## Ba5Mg4Ag [P4/mmm]
r²SCAN results
average Ba Bader charge: 0.95 e
average Mg Bader charge: -0.87 e
average Ag Bader charge: -1.23 e

## CoNbTe2 [P3m1]
r2SCAN+rVV10 results
formation enthalpy: -0.5 eV per atom

## C12H8CoN4O2 [P21/c, no. 14]
r2SCAN+rVV10 results
energy separation to the next valence band of the same spin: 0.00 eV

## Cs2Hg2PdCl8 [C2/m]
r2SCAN+rVV10 results
formation enthalpy: -1.3 eV per atom

## triplite LiCu(SO4)F
r2SCAN+U results
cell volume per atom: 11 A^3/atom

## MgIr4Ga3 intermetallic [R-3m, no. 166]
r²SCAN results
elastic modulus c11: 370 GPa
elastic modulus c12: 159 GPa
elastic modulus c13: 148 GPa
elastic modulus c33: 392 GPa
elastic modulus c44: 104 GPa
elastic modulus c14: -1.6 GPa

## SrLa2In6 [P6/mmm]
r²SCAN results
smallest indium–indium separation d_min: 2.85 angstrom
dNN(La–In): 3.50 angstrom
dNN(Sr–In): 3.52 angstrom

## La2Ag6Al9 intermetallic [P6/mmm, no. 191]
r²SCAN results
reflectivity at 450 nm: 57 %
reflectivity at 550 nm: 61 %
reflectivity at 633 nm: 62 %
reflectivity at 650 nm: 62 %

## Y3Sc3RuBi2 intermetallic [P-62m, no. 189]
r2SCAN+rVV10 results
average Y Bader charge: 1.46 e
average Sc Bader charge: 1.22 e
average Ru Bader charge: -3.86 e
average Bi Bader charge: -2.08 e

## cadmium iron chloride (CdFeCl4) [I-4, no. 82]
r2SCAN+U+rVV10 results
electron effective mass for density of states calculations: 1.1 m_e
effective DOS Nc (T = 300 K): 2.8e+19 cm^-3
CB1–CB2 separation within the CBM spin channel: 0.38 eV
mh*: 12 m_e
density-of-states mass md* for holes: 13 m_e
Nv at room temperature: 1.2e+21 cm^-3

## strontium gold germanide (Sr2AuGe3) [Fmmm, no. 69]
r²SCAN results
perceptual lightness L*: 72
CIE a*: -3
b* (CIELAB color): 0.00
CIELAB chroma C*: 3

## BaIn2Sn2 intermetallic [I4/mmm, no. 139]
r²SCAN results
cell volume per atom: 32 A^3/atom